Simulation summary

* Rh3BSn [P4/mbm]: BEEF-vdW density of states N(E) averaged over approximately E<sub>F</sub> ± 0.2 eV 0.319 states/eV per atom
* cubic HfRhNiSn [F-43m]: SevenNet-0 (machine-learned potential) V/N 16.5 Å³ per atom